DFT results

We ran optPBE-vdW on Zr3C2Si (No. 194) and found that its near-Fermi-level density of states (DOS, window half-width ≈ 0.4 eV) is 0.297 states/eV per atom.

When a neutral Cu-on-Ru antisite in RuCu3Al4 (P4/mmm) (32-atom cell) is calculated with r2SCAN+D3(BJ), the near-Fermi-level density of states (DOS, window half-width ≈ 0.4 eV) is 0.269 states/eV per atom.